Calculated properties

With SevenNet-0 (machine-learned potential), we obtain for Ir (iridium) (Cmcm, no. 63) a max. Γ phonon freq. (computed cell) of 102.2 cm⁻¹.
Calculations on seifertite (SiO2) (Pbcn) with r²SCAN+D3(BJ)-ATM yield a max. Γ phonon freq. (computed cell) of 938.9 cm⁻¹.
With PET-OMat-S (machine-learned potential), we obtain for Pt₂GeSi (Pmn2₁, no. 31) a max. Γ phonon freq. (computed cell) of 385.1 cm⁻¹.
With DFT (r2SCAN), we obtain for CrCoCu₂O₄ (C2/m, no. 12) (+2.4% (001) biaxial strain, out-of-plane dimension fixed) (remark: doubtful: the run may have ended in a false, metastable or unconverged electronic or spin state) a max. Γ phonon freq. (computed cell) of 716.2 cm⁻¹, a maximum site-projected spin moment of 2.558 μ_B, a strain energy of 86.33 meV per atom and an average of the two in-plane principal stresses (tension taken as positive) of 0.154 GPa.
Calculations on Zn₂MgSrH₈ (Cmmm, no. 65) with PET-MAD-S 1.6+D3(BJ) (machine-learned potential) yield a max. Γ phonon freq. (computed cell) of 1751 cm⁻¹.
With DFT (PBEsol), we obtain for AlSb (F-43m) a max. Γ phonon freq. (computed cell) of 336.1 cm⁻¹.
Calculations on Cr₂TaC₂N (Amm2, no. 38) with MACE-MPA-0 (machine-learned potential) yield a max. Γ phonon freq. (computed cell) of 520.9 cm⁻¹.
Calculations on InAl₃NP₂As (Pm, no. 6) with DFT (r2SCAN) yield a max. Γ phonon freq. (computed cell) of 596.3 cm⁻¹ and an alloy formation enthalpy from the Pm parent compounds Al₄NP₂As and In₄NP₂As of 29.21 meV per atom.
With r²SCAN+D3(BJ), we obtain for NiAgC4N4 (Cmcm) a max. Γ phonon freq. (computed cell) of 2263 cm⁻¹ and a maximum site-projected spin moment of 0.564 μ_B.
With DFT (r2SCAN), we obtain for Ca₃Na₃AsSb₂ (P-62m, no. 189) a max. Γ phonon freq. (computed cell) of 230.4 cm⁻¹.
With DFT (r2SCAN), we obtain for beta-HgS (F-43m) a max. Γ phonon freq. (computed cell) of 269.4 cm⁻¹.
Calculations on Co₄NbTa₃Si₄ (P-43m, no. 215) with hybrid DFT (HSE06) yield a max. Γ phonon freq. (computed cell) of 389.5 cm⁻¹ and an alloy formation enthalpy from the F-43m parent compounds NbCoSi and TaCoSi of -0.250 meV per atom.